Computed values

YRhC [P4$_{2}$/mmc, no. 131], on the lattice of YCoC | r²SCAN+rVV10 | near-Fermi-level density of states (DOS, window half-width ≈ 0.2 eV): 0.442 states/eV per atom
Zr$_{2}$IrNi$_{3}$Si$_{4}$ [P$\bar{4}$m2, no. 115], +0.5% biaxial strain in the (001) plane | rVV10 | near-Fermi-level density of states (DOS, window half-width ≈ 0.2 eV): 0.400 states/eV per atom